Calculated properties

DFT-HSE06 gives an In vacancy near the interface of Al2O3 on cation-terminated In0.5Ga0.5As(001) (6.4 Å into the In0.5Ga0.5As from interface 2, the lower cation-terminated (001) face of In0.5Ga0.5As against Al2O3, at a site bonded to 4 As) (remark: one site in one model; one charge is only metastable; the defect moves or rebonds away from this site; this method missed its lab check; includes rebonding) a vertical transition level relative to the valence band maximum of In0.5Ga0.5As, q = +2 → +1 of 0.34 eV, an energy gained by relaxing the defect in charge state +1 from the geometry of charge state +2 of 0.63 eV and a ΔQ (+2/+1) of 11.6 amu^½ Å.
DFT-HSE06 predicts that the C-C pair (C_B–C_B) in c-boron nitride (in its lowest form at each charge) (remark: the pair may not be bound; not checked against measurements) has a ΔEf (q = +2, EF = E_VBM) at a hydrostatic volume change ΔV/V0 = -1.5% of -76 meV, a ΔEf (q = +2, EF = E_VBM) at a hydrostatic volume change ΔV/V0 = +1.5% of 73 meV, a strain-induced change in formation energy of the defect in charge state +2 with the Fermi level at the valence band maximum, most favourable orientation, (001) biaxial strain of -2% of 42 meV, a strain-induced change in formation energy of the defect in charge state +2 with the Fermi level at the valence band maximum, most favourable orientation, (001) biaxial strain of +2% of 510 meV, an E_form(ε = -1%) − E_form(ε = 0), uniaxial σ ∥ [110], q = +2, EF = EV, lowest-energy orientation of 58 meV and an E_form(ε = +1%) − E_form(ε = 0), uniaxial σ ∥ [110], q = +2, EF = EV, lowest-energy orientation of 130 meV.
DFT-r2SCAN predicts that a Ga atom (bonded to 5 O; 3.69 Å from the defect) at an O vacancy holding two H (charge 0; as two H on metals; the missing O was bonded to 4 In; nearest metals In at 2.1 Å, In at 2.2 Å, In at 2.4 Å, In at 2.6 Å and In at 3.8 Å) in amorphous In-Ga-Zn oxide (In:Ga:Zn = 3:1:1) (remark: not checked against measurements; a learned potential made the glass; the structure isn't a minimum in HSE06; with the core hole its sign may differ) has an initial-state Ga 1s binding energy relative to the average for gallium in the defect-free film of -0.03 eV and an initial-state Ga 1s core-level binding energy shift relative to the same atom in the defect-free structure of -0.13 eV.
r2SCAN+rVV10//rev-vdW-DF2 predicts that *MoO2I2 → *MoOI2 + *O on NH*-precovered Mo(110), 10.7 NH* nm⁻² (1.12 nm² cell) (remark: the same calculation in rev-vdW-DF2 missed its lab check on clean surfaces' barriers; the layer rearranges into a higher form than its reference, and a lower one may exist; the saddle has no imaginary mode on a rigid slab) has an intrinsic activation energy of the surface step, from the adsorbed reactant of 0.35 eV.
rev-vdW-DF2 predicts that SiHI2 adsorbed on Si-terminated CoSi2(111) precovered with 9.0 Cl per nm² (1.12 nm² cell) (remark: may include a further rebuilding of the surface) has an adsorbate net charge from Bader charge analysis of 0.03 e, an adsorption-induced work function change of -0.31 eV and a top harmonic vibrational frequency of the adsorbed species of 2098 1/cm.
LAK on r2SCAN geometries predicts that an O atom (bonded to 3 Ga; 2.57 Å from the defect) at an O vacancy holding one H (charge +1; as H on metal; the missing O was bonded to 2 Ga and 1 Zn; nearest metals Ga at 1.7 Å, Ga at 1.7 Å, Zn at 2.6 Å, Ga at 3.5 Å and Zn at 3.5 Å) in a-InGaZnO (In:Ga:Zn = 2:3:1) (remark: such values missed their lab check; a learned potential made the glass; includes a lasting rearrangement of the glass) has a ¹⁷O QCC (C_Q) of 5.28 MHz.
rev-vdW-DF2 gives the elementary step CH3NC(CH3)NCH2* + * → CH3NC(CH3)NCH* + H* on Cu(111) (remark: not checked against measurements) a reaction energy at infinite separation of the adsorbed species of 0.55 eV.
transition-state theory on PBEsol gives a single Mo adatom on Ru(0001) with Mg in a quarter of its top layer (remark: not checked against measurements; the added element's arrangement is assumed) a jump rate per path along the easiest diffusion direction at 250 °C of 1e-11 s⁻¹.